LAK on r²SCAN geometries predicts that an O atom (bonded to 1 In, 1 Ga and 1 Zn; to 1 In, 1 Ga and 2 Zn without the defect; 2.75 Å from the defect) at an O vacancy holding one H (charge -1; as H on metal; the missing O was bonded to 1 In, 2 Ga and 1 Zn; nearest metals Zn at 1.6 Å, In at 2.0 Å, Ga at 2.3 Å, In at 3.2 Å and Ga at 3.4 Å) in underdense amorphous InGaZnO4 of density 5.24 g/cm³ (remark: such values missed their lab check; a learned potential made the glass; it may ionize in a larger cell; metals trap two of the electrons, and in HSE06 such forms are almost never as stable as charge +1) has a ¹⁷O quadrupole coupling C_Q (eQV_zz/h) of 4.92 MHz.